PbCd₄SeTe₄ (#160) by vdW-DF3-opt1 (remark: doubtful: it includes the strain energy of another functional's geometry) → E_form -0.35 eV atom⁻¹
Ba₂OsBiO₆ (#148), 3 GPa by HSE (remark: not the ground state) → length of lattice vector a 5.987 angstrom, c-axis lattice parameter 14.46 angstrom, calculated density 8.546 g cm⁻³, average distance from each atom to its closest neighbor 2.144 angstrom, shortest bond length from Bi to its first coordination sphere 2.293 angstrom, maximum first-shell bond length around bismuth 2.293 angstrom
Ti2FeIr2PdAl2 (P-4m2) by HSEsol → electronic density of states near the Fermi level (within about 0.2 eV) 0.300 states/eV per atom, degree of spin polarisation around EF 17.18 %, maximum spin magnetic moment on a single atom 2.377 μ_B
BeAgVO₄ (#82) by HSE (remark: doubtful) → hole effective mass mh* harmonically averaged over directions 2.252 m0
Cs₂K₂ZnAs₂ (#166) by SOGGA → Debye temperature from elastic constants 144.8 K
PtSnTe3S (P3m1), +1% uniaxial strain along [11-20], other dimensions held by r2SCAN+D3(BJ) → average distance from each atom to its closest neighbor 2.727 angstrom, shortest bond length from S to its first coordination sphere 2.698 angstrom, maximum first-shell bond length around sulfur 2.717 angstrom
ordered Mg₀.₄Hg₀.₄Zn₀.₂S (#160) by r²SCAN → calculated density 4.811 g cm⁻³, average distance from each atom to its closest neighbor 2.440 angstrom, length of lattice vector a 4.040 angstrom, c-axis lattice parameter 49.48 angstrom, mean S-site bond distance (CN = 4) 2.476 angstrom
Mo₄Al₃ (#139) by HSE (remark: doubtful: it includes the strain energy of another functional's geometry) → E_form -0.23 eV atom⁻¹
sodium disulfide (NaS) (#2) by HSE → computed band gap Eg 2.78 eV
ordered Hf₀.₅Zr₀.₅Pd₂ (#65) by GGA-PBEsol → electronic density of states near the Fermi level (within about 0.4 eV) 0.554 states/eV per atom, frequency of the highest optical mode at Γ in the computed cell 198.3 1/cm, mixing enthalpy with respect to I4/mmm HfPd₂ and I4/mmm ZrPd₂ -0.033 meV per atom
Sn2Ge3C5Si2 (P1) by SevenNet-0 (machine-learned potential) → Debye temperature from elastic constants 385.8 K
TiRh₂Pd (#123) by GGA-PBEsol → elastic stiffness constant C13 186.5 GPa, elastic stiffness constant C33 359.2 GPa, elastic stiffness constant C44 168.3 GPa, directionally averaged bare plasma frequency 5.389 eV, basal-plane Drude plasma energy ħω_p 5.515 eV, unscreened plasma frequency along c 5.127 eV